According to DFT-r2SCAN, FeIr2Ni (space group #119) has a net magnetic moment μ of 0.96 μB/atom.
At the DFT-PBEsol level, the (100) facet of Ni8Cu3 (space group #12) (11.3 Å slab) shows a net magnetic moment μ of 0.39 μB/atom.
At the DFT-PBEsol level, the (110) facet of Co2ZnAl3 (space group #123) (4.0 Å slab) shows a net magnetic moment μ of 0.18 μB/atom.
According to DFT (LDA), MgMn2Rh3 (space group #123) has a net magnetic moment μ of 1.27 μB/atom.
At the r2SCAN+rVV10 level, Y3Co2Ni (space group #123) shows a net magnetic moment μ of 0.19 μB/atom.
At the DFT-r2SCAN level, the (11-20) facet of FeCo3Pd2 (space group #156) (5.2 Å slab) shows a net magnetic moment μ of 1.56 μB/atom.
According to DFT-r2SCAN, LaScRu2O6 (space group #146) has a net magnetic moment μ of 0.20 μB/atom.
At the optB88-vdW level, the (11-20) surface of CoPt3 (space group R-3m) (6.8 Å film) shows a net magnetic moment μ of 0.72 μB/atom.
At the DFT-r2SCAN level, Sr4TiCoO8 (space group Cmmm) shows a net magnetic moment μ of 0.07 μB/atom.
At the rev-vdW-DF2 level, Y2AlFeI2 (space group Cm) shows a net magnetic moment μ of 0.09 μB/atom.
At the DFT-HSE06 level, the (010) facet of VTaO4 (space group #14) (4.7 Å slab) shows a net magnetic moment μ of 0.33 μB/atom.
At the PBEsol+U+SOC level, the (0001) facet of PuCl3 (plutonium(III) chloride) (space group #176) (8.3 Å slab) shows a net magnetic moment μ of 1.17 μB/atom.
At the v2-sregTM level, the (100) facet of CoPt2Cu (space group #139) (3.8 Å slab) shows a net magnetic moment μ of 0.72 μB/atom.
At the HSEsol level, the (001) facet of CrPd4 (space group #87) (5.8 Å slab) (remark: not the ground state) shows a net magnetic moment μ of 0.73 μB/atom.
At the r2SCAN+rVV10 level, the (11-20) surface of Pt2PdNi4 (space group R3m) (5.3 Å film) shows a net magnetic moment μ of 0.67 μB/atom.
According to HISS, the (110) facet of Rb3CrH6 (space group #225) (12.3 Å slab) has a net magnetic moment μ of 0.30 μB/atom.
As measured, Cu0.3Ni0.7 (alloy) has a saturation moment per atom of 0.17 μB (150 K, 23.4 nm thick film, at 4.5 kOe, polarized neutron reflectometry). At the DFT-r2SCAN level, Ni7Cu3 (space group #12) shows a net magnetic moment μ of 0.41 μB/atom.
At the DFT-r2SCAN level, the (11-20) facet of MnPdS2 (space group #166) (9.3 Å slab) shows a net magnetic moment μ of 0.77 μB/atom.
According to DFT-PBEsol, FeCo7 (space group #187) (remark: doubtful: a reported test of magnetic order or of stability may not show what is said of it) has a net magnetic moment μ of 1.64 μB/atom.
At the DFT-PBEsol level, TaTi3Mn8Al4 (space group Pm-3m) shows a net magnetic moment μ of 0.68 μB/atom.
At the r2SCAN+D3(BJ)-ATM level, the (100) surface of Ti2VGe2 (space group P4/mbm) (6.5 Å film) shows a net magnetic moment μ of 0.58 μB/atom.
According to DFT-r2SCAN, a (001) thin film of Fe4Zn3 (film thickness ~10 Å, {100}-oriented with respect to the parent cubic axes) has a net magnetic moment μ of 1.42 μB/atom.
At the DFT-r2SCAN level, the (100) surface of CrAu8Ag2 (space group P-1) (9.8 Å film) (remark: not the ground state) shows a net magnetic moment μ of 0.38 μB/atom.
At the DFT (LDA) level, the (010) surface of U2SbAsSe2 (space group P21/m) (6.0 Å film) shows a net magnetic moment μ of 0.78 μB/atom.